{"formula": "copper (Cu)", "sg": "Fm3̄m", "case": "Cl interstitial defect (Clᵢ), most stable site, Cl next to 6 Cu, Cl taken from Cl2 gas", "xc": "r²SCAN+rVV10 on rescaled r²SCAN geometries", "remark": "not checked against measurements; the small cell strains the interstitial, raising its energy", "solution energy without ZPE correction [eV]": 4.12, "solution energy with zero-point vibrational energy (ZPVE) evaluated at the r2SCAN level [eV]": 4.15}
{"formula": "bare Co(0001)", "case": "surface Co atom (bonded to 9 Co, and to C of the adsorbate; level with the adsorbate-free surface's top heavy atom; one of 5 alike) beside reacted Pt(MeCp)Me3 (split into C7H10Pt (on Co) and 2 × CH3 (on Co)), coverage 1.19 per nm²", "xc": "r²SCAN ΔSCF on r²SCAN+rVV10 geometries", "remark": "its lab check passed, but had no case like this; other products may be lower; about the mean of a spin-split line", "Co 2p3/2 CLS relative to the substrate component [eV]": -0.08, "Co 2p3/2 CLS in the initial-state approximation, relative to the substrate peak [eV]": -0.12, "final-state contribution to the Co 2p3/2 core-level shift relative to the substrate peak [eV]": 0.04}
{"formula": "one Kr atom on free-standing monolayer h-BN with a six-atom hole (one ring) whose 6 rim atoms each carry one H", "case": "at the transition state for passing through", "xc": "r²SCAN+rVV10", "highest harmonic vibrational frequency of the guest (sheet fixed) [cm-1]": 148, "2nd highest harmonic vibrational frequency of the guest (sheet fixed) [cm-1]": 144}
{"formula": "single Cl atom adsorbed on a suspended h-BN monolayer", "xc": "HSE06", "remark": "such sites, shapes and spins missed their lab check", "M_tot (spin only, q = -1) [μB]": 0.0, "nearest-neighbor Cl–B distance in charge state -1 [Å]": 2.07, "Bader charge of the Cl atom in charge state -1 [e]": -0.76}
{"formula": "oxygen interstitial (O_i) in amorphous In-Ga oxide with In:Ga = 1:2", "case": "charge -1, with O bonded to Ga at 2.01 Å, In at 2.32 Å", "xc": "r2SCAN", "remark": "a learned potential made the glass", "net Bader charge of that oxygen atom [e]": -0.86}
{"formula": "3-atom Rh cluster on the bare TiC(100) surface", "case": "unreacted with the surface", "xc": "RPBE", "remark": "the same calculation in r2SCAN+rVV10 missed its lab check; rests on an intact structure that is metastable against reacting with the surface", "energy of the heaped or upright form less the flat-lying form [eV]": 1.67}
{"formula": "gas-phase reaction P(vinyl)3 → P(vinyl)2 + vinyl", "xc": "CCSD(T)//PBE0-D3(BJ)", "remark": "not checked against measurements", "bond dissociation enthalpy, ΔH_298 [kJ mol⁻¹]": 307.9}
{"formula": "OH-terminated amorphous Al₂O₃ (7.2 OH nm⁻²)", "case": "reaction C3H9OSi* + H2 → C3H10OSi + H* at a full inhibitor layer of chlorotrimethylsilane (bound by SiMe3Cl + H* → SiC3H9* + HCl; 2.7 per nm²), 1.11 nm² cell", "xc": "r²SCAN+rVV10", "remark": "one patch of a glass that a learned potential made; other bonds change too; the slab has a lower form", "H–Al bond length of the newly formed bond in the product [Å]": 1.69}
{"formula": "boron substituting for aluminum at the 180-degree domain wall on (101̄0) in wurtzite AlN", "case": "the zigzag inversion boundary IDB*, charge 0, one defect per 93 Å² of wall, wall moving held flat", "xc": "r²SCAN on r²SCAN+rVV10 geometries", "remark": "not checked against measurements", "barrier to the wall stepping through the defect in the more favorable direction [eV]": 2.842, "barrier to the wall stepping through the defect in the less favorable direction [eV]": 2.916, "Ea for domain-wall motion past the defect (overall, easy direction) [eV]": 3.274, "overall DW propagation barrier across the defect site (harder direction) [eV]": 3.274, "domain-wall motion barrier without the defect, for the same wall area [eV]": 3.110}
{"formula": "Si-terminated bare CoSi₂(111) surface (outermost trilayer Si-Co-Si)", "case": "C atom (bonded to F and 2 C; one of 2 alike) of intact adsorbed hexafluorobutadiene, coverage 0.91 per nm²", "xc": "r²SCAN+rVV10", "remark": "at best metastable, as a reacted form is lower", "C-F bond distance [Å]": 1.34, "lower end of the C–C bond-length range [Å]": 1.34, "upper end of the C–C bond-length range [Å]": 1.50, "height relative to the topmost heavy atom of the surface before adsorption [Å]": 2.4}
{"formula": "the gas-phase dissociative ionization e⁻ + SnF2(OH)2 → SnF(OH)2⁺ + F + 2 e⁻", "xc": "PBE0-D3(BJ)//ωB97X-D3(BJ)", "remark": "not checked against measurements", "thermodynamic threshold (T = 0 K) [eV]": 13.25}
{"formula": "the aqueous oxidation of the Si-Ge bond of Si(GeH3)2(OH)-GeH3 (a cluster model of SiGe) by H2O2", "case": "3 further explicit waters, etchant at 1 mol/L, multistep oxidation", "xc": "PBE0-D3(BJ)/SMD//B3LYP-D4", "remark": "this method missed its lab check; ωB97M-V's barriers for Ge and SiGe are far above those from measured etch rates", "effective activation Gibbs energy at 25 °C (maximum rise above the lowest preceding minimum, reactants included) [kJ mol⁻¹]": 80.4, "log10 of the Eyring rate constant per bond (s⁻¹) at 25 °C and 1 M etchant": -1.3}